{"formula": "cubic ruthenium monosilicide", "sg": "Pm-3m", "case": "Y diffusion by exchange with a vacancy, substituting for Ru, as a complex with a vacant Ru site", "xc": "r2SCAN", "remark": "not checked against measurements; may not be converged with the cell's size; the host rearranges differently round the pair and the lone vacancy", "solute-vacancy binding energy (positive if they attract) [eV]": 0.75}
{"formula": "cubic cobalt disilicide", "sg": "Fm-3m", "case": "Y diffusion by exchange with a vacancy, substituting for Co, as a complex with a vacant Co site", "xc": "r2SCAN", "remark": "not checked against measurements; the host rearranges differently round the pair and the lone vacancy; in the lowest pair an atom of Si has filled the Co vacancy and left its own site empty", "solute-vacancy binding energy (positive if they attract) [eV]": 1.66}
{"formula": "Nb2N", "sg": "P-31m", "case": "Au migration by the vacancy mechanism, on Nb's site, paired with a vacancy of Nb", "xc": "PBEsol on r2SCAN geometries", "remark": "not checked against measurements", "solute-vacancy binding energy (positive if they attract) [eV]": 0.55}
{"formula": "HfC", "sg": "Fm-3m", "case": "Ni migration by the vacancy mechanism, on Hf's site, paired with a vacancy of Hf", "xc": "optB86b-vdW on r2SCAN geometries", "remark": "not checked against measurements", "solute-vacancy binding energy (positive if they attract) [eV]": 2.32}